DFT results

At the MACE-MPA-0 (machine-learned potential) level, Co1 Fe2 Ga2 Rh3 in Fmmm shows a volume of 13 Å³/atom. According to PBEsol, Al3 Lu1 O6 in R3 has a bulk modulus of 200 GPa. According to HSE06, AgCuIn2Te4 in I-42m (-1% biaxial strain in the (001) plane) has a computed Eg of 0.7 eV. At the MACE-MPA-0 (machine-learned potential) level, Ag4 O4 Pb1 Sr1 in C2 shows an E_f of -1.0 eV per atom.